DFT results

compound	space group	functional	formation energy from the elements [eV/atom]
tetragonal Cu2AgSiS4	I-42m, tetragonal	DFT-r2SCAN	-0.5
trigonal CrZnTlCl6	P312, trigonal	r2SCAN+U+rVV10	-1.3
Th4GeAsS2	P2/m	r2SCAN+rVV10	-1.7
orthorhombic HgCs2Br	Cmcm, orthorhombic	r2SCAN+rVV10	-1.1
orthorhombic Al5GaZr2	Pbam, orthorhombic	DFT-r2SCAN	-0.5
orthorhombic Ir3ZrSc2	Cmmm, orthorhombic	DFT-r2SCAN	-1.0
CaCo6P4	P-6m2	DFT-r2SCAN	-0.6
tetragonal Ga2Co2Ca	I4/mmm, tetragonal	DFT-r2SCAN	-0.2
monoclinic ZnSrSi	C2/m, monoclinic	DFT-r2SCAN	-0.4
orthorhombic Pu2Tl2Cl7	Cmmm, orthorhombic	r2SCAN+U	-2.0
monoclinic Sr6P2NSe	P21/c, monoclinic	r2SCAN+rVV10	-1.2
orthorhombic K3RbS2	Pmc21, orthorhombic	r2SCAN+rVV10	-1.3
orthorhombic Pd2Ca3Ge2	Pbcm, orthorhombic	DFT-r2SCAN	-0.8
CuOsBr6	C2/m	r2SCAN+U+rVV10	-0.3
triclinic InAg3Cu	P-1, triclinic	DFT-r2SCAN	0.0
triclinic C12H17FN2O3	P-1, triclinic	r2SCAN+rVV10	-0.3
KNaAgBr3	P21/m	r2SCAN+rVV10	-1.4
hexagonal In3Ti2Zr3	P63/mcm, hexagonal	DFT-r2SCAN	-0.3
orthorhombic GaFe2ScC	Cmcm, orthorhombic	DFT-r2SCAN	-0.2
cubic Zn4B6O12Se	I-43m, cubic	DFT-r2SCAN	-2.2
tetragonal IrRh5	P4/mmm, tetragonal	DFT-r2SCAN	0.0
monoclinic CeCsP4O12	P21, monoclinic	r2SCAN+U	-2.8
orthorhombic In3PS3	Pmn21, orthorhombic	r2SCAN+rVV10	-0.6
Fe6Ni5Rh	Cmmm	DFT-r2SCAN	-0.1